AgCd2GaTe4 (space group I-42m) by r2SCAN -> a-axis length 6.468 angstrom, unit cell dimension c 12.60 angstrom
Hf<sub>4</sub>PdCu (space group P4/mmm, #123) by r2SCAN -> a-axis length 3.198 angstrom, unit cell dimension c 11.10 angstrom
Al<sub>2</sub>AsSb (space group Pm, #6), Si on the Al site (site 1 of 6), 1 out of 12 by r2SCAN -> a-axis length 7.302 angstrom, b-axis lattice constant 4.189 angstrom, unit cell dimension c 10.21 angstrom, average distance from the dopant site to its 4 nearest neighbors 2.530 angstrom, relative change in volume per atom -0.311 %
SrMg<sub>4</sub>La<sub>5</sub> (space group P4/mmm, #123), Ca on the La site (8-fold site), 1 out of 20 by r2SCAN -> a-axis length 4.018 angstrom, unit cell dimension c 21.42 angstrom, average distance from the dopant site to its 8 nearest neighbors 3.450 angstrom, relative change in volume per atom 0.153 %
VW<sub>3</sub>CN<sub>3</sub> (space group P3m1, #156) by r2SCAN -> a-axis length 2.851 angstrom, unit cell dimension c 11.23 angstrom
CdZn<sub>3</sub>Se<sub>2</sub>Te<sub>2</sub> (space group P3m1, #156) by r2SCAN -> a-axis length 4.225 angstrom, unit cell dimension c 14.05 angstrom
Ca2AlBiO6 (space group P21/c) by HSE06 -> a-axis length 5.427 angstrom, b-axis lattice constant 5.548 angstrom, unit cell dimension c 9.426 angstrom, theoretical density 5.876 g/cc, average nearest-neighbor distance 2.025 angstrom, β (conventional cell) 124.8 degrees
Cs<sub>2</sub>LiMnH<sub>6</sub> (space group P-3m1, #164), O on the H site, doped with 8.33% oxygen by r2SCAN -> a-axis length 6.256 angstrom, unit cell dimension c 4.923 angstrom, average distance from the impurity site to its closest neighbour 1.791 angstrom, relative change in volume per atom 1.201 %